First-principles data

When the reaction [C8H17O3P]H* + MoO2Cl2 → [C8H17O3P]MoOCl2(OH)* at a full inhibitor layer of octylphosphonic acid (bound by OctPO3H2 → PC8H18O3* + ½ H2; 5.0 per nm²) on bare TiN(100) (1.78 nm² cell, gas at 10 Pa) is calculated with transition-state theory on optB88-vdW//r2SCAN+rVV10 (remark: not checked against measurements; from a constrained structure, not a true saddle; the top may be a constrained point on the way into the layer; the top may be too high; with estimated vibrations), the Arrhenius activation energy for reaction from the adsorbed state (400 °C) is 0.52 eV, the log10 of the forward rate constant from the adsorbed state (s⁻¹) at 400 °C is 8.1, the log kb (base 10, backward reaction, s⁻¹) at 400 °C is 2.5 and the base-10 logarithm of the per-site forward rate in s⁻¹ at 400 °C, assuming no reverse reaction is -1.5. We ran transition-state theory on rev-vdW-DF2//r2SCAN+rVV10 on the reaction Si-H* + HfCp(NMe2)3 → Si-NMe2* + HfH(C5H5)(NMe2)2 (HfCp(NMe2)3 = (cyclopentadienyl)tris(dimethylamido)hafnium) on alpha-cristobalite SiO2(101) with 4.9 surface Si-H sites/nm² (A = 1.63 nm², P = 10 Pa) (remark: this method missed its lab check on sticking probabilities) and found that its Arrhenius activation energy for reaction from the adsorbed state (250 °C) is 0.84 eV, its log10 of the forward rate constant from the adsorbed state (s⁻¹) at 250 °C is 2.5, its log kb (base 10, backward reaction, s⁻¹) at 250 °C is 11.3 and its log10 of the reaction probability at 250 °C is -12.1. When the reaction Hf(MeCp)2Me2 → C14H19Hf* + H* (by C-H scission; Hf(MeCp)2Me2 = dimethylbis(methylcyclopentadienyl)hafnium) at a full inhibitor layer of acetylacetone (enol) (bound by Hacac → C5H7O2* + ½ H2; 2.7 per nm²) on pristine W(110) (A = 1.48 nm², P = 10 Pa) is calculated with transition-state theory on r2SCAN+rVV10 (remark: not checked against measurements; with estimated vibrations), the Arrhenius activation energy for reaction from the adsorbed state (250 °C) is 1.76 eV, the lg(A/s⁻¹) for the forward reaction of the adsorbed reactant, T = 250 °C is 11.3, the log10 of the forward rate constant from the adsorbed state (s⁻¹) at 250 °C is -5.6 and the log10 of the reaction probability at 250 °C is -18.3. We ran transition-state theory on ωB97M-V//r2SCAN+rVV10 on the reaction Ru(dmbd)(CO)3 → RuC9H10O3* (in which its C bonds to the surface's O; Ru(dmbd)(CO)3 = tricarbonyl(2,3-dimethylbutadiene)ruthenium) on adsorbate-free amorphous Al2O3 (A = 1.11 nm², P = 10 Pa) (remark: r2SCAN+rVV10 missed its lab check on sticking probabilities; one patch of a glass that a learned potential made) and found that its Arrhenius activation energy for reaction from the adsorbed state (250 °C) is 0.38 eV, its log10 of the forward rate constant from the adsorbed state (s⁻¹) at 250 °C is 9.3, its log kb (base 10, backward reaction, s⁻¹) at 250 °C is 7.9 and its base-10 logarithm of the per-site forward rate in s⁻¹ at 250 °C, assuming no reverse reaction is 3.8. We ran transition-state theory on optB88-vdW//r2SCAN+rVV10 on the reaction Ru(EtCp)2 → C14H17Ru* + H* (by C-H scission; Ru(EtCp)2 = bis(ethylcyclopentadienyl)ruthenium) at a full inhibitor layer of phenol (bound by phenol → C6H5O* + ½ H2; 2.5 per nm²) on pristine Ru(0001) (A = 1.57 nm², P = 10 Pa) (remark: not checked against measurements; the inhibitors move aside, over an unknown barrier; with estimated vibrations) and found that its Arrhenius activation energy for reaction from the adsorbed state (250 °C) is 2.06 eV, its log10 of the forward rate constant from the adsorbed state (s⁻¹) at 250 °C is -7.0, its log kb (base 10, backward reaction, s⁻¹) at 250 °C is 7.0 and its log10 of the reaction probability at 250 °C is -15.6. We ran transition-state theory on r2SCAN+rVV10 on the reaction O-H* + HfCl4 → O-HfCl3* + HCl at a full inhibitor layer of 3-hexyne (bound by hexyne + H* → C6H11*; 2.7 per nm²), less one molecule per cell, on amorphous WO3 with 4.1 OH per nm² (a model of tungsten's native oxide) (1.46 nm² cell, gas at 10 Pa) (remark: not checked against measurements; one patch of a glass that a learned potential made; with estimated vibrations) and found that its Arrhenius activation energy for reaction from the adsorbed state (250 °C) is 0.64 eV, its lg(A/s⁻¹) for the forward reaction of the adsorbed reactant, T = 250 °C is 13.1, its log10 of the forward rate constant from the adsorbed state (s⁻¹) at 250 °C is 7.0 and its log10 of the reaction probability at 250 °C is -1.0. When the reaction [C6H6N]* + SiH(NMe2)3 → NMe2* + [C6H6N]SiH(NMe2)2 (SiH(NMe2)3 = tris(dimethylamino)silane) at a full inhibitor layer of aniline (bound by aniline → C6H6N* + ½ H2; 5.4 per nm²), less one molecule per cell, on pristine Cu(111) (A = 1.48 nm², P = 10 Pa) is calculated with transition-state theory on rev-vdW-DF2//r2SCAN+rVV10 (remark: not checked against measurements; a lower path may exist; a surface atom is drawn up, over an unknown barrier; an inhibitor lifts off the surface, over an unknown barrier; from a constrained structure, not a true saddle; with estimated vibrations), the Arrhenius activation energy for reaction from the adsorbed state (250 °C) is 4.12 eV, the log10 of the forward rate constant from the adsorbed state (s⁻¹) at 250 °C is -27.6 and the log10 of the reaction probability at 250 °C is -42.3. When the reaction O-H* + Hf(NMe2)4 → O-Hf(NMe2)3* + HNMe2 (Hf(NMe2)4 = tetrakis(dimethylamido)hafnium) at a full inhibitor layer of butyl(dimethylamino)dimethylsilane (bound by SiMe2(nBu)(NMe2) + H* → SiC6H15* + C2H7N; 2.5 per nm²), less one molecule per cell, on a-HfO2 (6.7 OH/nm²) (A = 1.19 nm², P = 10 Pa) is calculated with transition-state theory on HSE06-D3(BJ)//r2SCAN+rVV10 (remark: not checked against measurements; one patch of a glass that a learned potential made; with estimated vibrations), the Arrhenius activation energy for reaction from the adsorbed state (250 °C) is 0.05 eV, the log10 of the forward rate constant from the adsorbed state (s⁻¹) at 250 °C is 12.6, the log kb (base 10, backward reaction, s⁻¹) at 250 °C is 7.8 and the log10 of the reaction probability at 250 °C is -5.5. When the reaction N-H* + NiCp2 → N-Ni(C5H5)* + CpH (NiCp2 = bis(cyclopentadienyl)nickel) on amorphous Si3N4 with 4.3×10¹⁴ cm⁻² NH2 and 4.3×10¹⁴ cm⁻² NH (A = 1.16 nm², P = 10 Pa) is calculated with transition-state theory on r2SCAN+rVV10 (remark: this method missed its lab check on sticking probabilities; a lower path may exist; a spin crossing wasn't calculated; its edge-sharing tetrahedra may be unusually reactive; one patch of a glass that a learned potential made; the slab has a lower form), the Arrhenius activation energy for reaction from the adsorbed state (250 °C) is 1.35 eV, the lg(A/s⁻¹) for the forward reaction of the adsorbed reactant, T = 250 °C is 10.1, the log10 of the forward rate constant from the adsorbed state (s⁻¹) at 250 °C is -2.9, the log kb (base 10, backward reaction, s⁻¹) at 250 °C is 7.1 and the log10 of the reaction probability at 250 °C is -13.4. We ran transition-state theory on ωB97M-V//r2SCAN+rVV10 on the reaction N-H* + Hf(MeCp)2Me(OMe) → N-Hf(MeCp)2(OMe)* + CH4 (Hf(MeCp)2Me(OMe) = methoxo(methyl)bis(methylcyclopentadienyl)hafnium) on (2×1)-reconstructed Si(100) with each dimer capped by one NH2 and one H (NH2 groups all on the same side of the row) (A = 1.18 nm², P = 10 Pa) (remark: r2SCAN+rVV10 missed its lab check on sticking probabilities; crowded by its periodic images) and found that its Arrhenius activation energy for reaction from the adsorbed state (250 °C) is 1.12 eV and its log10 of the forward rate constant from the adsorbed state (s⁻¹) at 250 °C is 0.7. When the reaction Ge-H* + MoF6 → Ge-F* + MoHF5 on Ge(100)-(2×1) with H-Ge-Ge-H surface dimers (one H per dimer atom) (A = 1.28 nm², P = 10 Pa) is calculated with transition-state theory on r2SCAN+rVV10 (remark: this method missed its lab check on sticking probabilities; a higher saddle may lie on the way; an electron probably moves on adsorption; the path was followed in a higher electronic state), the Arrhenius activation energy for reaction from the adsorbed state (250 °C) is 1.00 eV, the lg(A/s⁻¹) for the forward reaction of the adsorbed reactant, T = 250 °C is 11.0 and the log10 of the forward rate constant from the adsorbed state (s⁻¹) at 250 °C is 1.4. We ran transition-state theory on r2SCAN+rVV10 on the reaction Ru(tmm)(CO)3 → Ru(tmm)(CO)2* + CO (Ru(tmm)(CO)3 = tricarbonyl(trimethylenemethane)ruthenium) at a full inhibitor layer of butylphosphonic acid (bound by BuPO3H2 → PC4H10O3* + H*; 2.8 per nm²), less one molecule per cell, on wurtzite CoO(0001) with 5.7 bridging OH per nm² (a model of cobalt's native oxide) (1.40 nm² cell, gas at 10 Pa) (remark: not checked against measurements; an unconfirmed saddle; with estimated vibrations) and found that its Arrhenius activation energy for reaction from the adsorbed state (250 °C) is 1.72 eV, its lg(A/s⁻¹) for the forward reaction of the adsorbed reactant, T = 250 °C is 13.3, its log10 of the forward rate constant from the adsorbed state (s⁻¹) at 250 °C is -3.3 and its log10 of the reaction probability at 250 °C is -12.6.